{"compound": "MgNb2O4", "space_group": "Pbcm", "method": "r2SCAN meta-GGA", "⟨q_Bader⟩(Mg) [e]": 1.78, "⟨q_Bader⟩(Nb) [e]": 1.79, "⟨q_Bader⟩(O) [e]": -1.34}
{"compound": "IrCuZnGa", "space_group": "F-43m, cubic", "method": "r2SCAN meta-GGA", "reflectance at 450 nm [%]": 44, "reflectance at 550 nm [%]": 49, "reflectance at 633 nm [%]": 63, "reflectance at 650 nm [%]": 64}